DFT results

Calculations on a Sn substitutional on Mg (SnMg) (next to 4 In and 8 Mg) in AlInMg6 (#123) (1 in 24) with PET-OMat-S (machine-learned potential) yield a substitution energy of -0.1 eV. Calculations on a Si substitutional on Al (SiAl) in AlPtZn2 (#194) (1 in 8) with r2SCAN yield a substitution energy of 0.6 eV. Calculations on Sb substituting for Sn in Ti2Sn (Cmcm) (1 in 12) with MS-PBEl (remark: doubtful: it includes the strain energy of another functional's geometry) yield a substitution energy of -0.3 eV. Calculations on a N substitutional on O (NO) in O2Ru (#136) (1 in 16) with r2SCAN yield a substitution energy of 2.6 eV. With r2SCAN, we obtain for Hg substituting for In in SrScPt2In (I-4m2) (1 in 5) a substitution energy of 0.6 eV. With MACE-MPA-0 (machine-learned potential), we obtain for a Cu substitutional on Co (CuCo) in B2 CoSi (1 in 16) a substitution energy of 1.9 eV. Calculations on a W substitutional on Ta (WTa) (12-fold site) in B2Ta3 (#127) (1 in 18) with HSE06 (remark: doubtful: it includes the strain energy of another functional's geometry) yield a substitution energy of 0.0 eV. With r²SCAN+rVV10, we obtain for a Co substitutional on Pd (CoPd) (next to 2 Au and 10 Pd) in AuPd7 (#225) (1 in 28) (remark: doubtful) a substitution energy of -0.4 eV.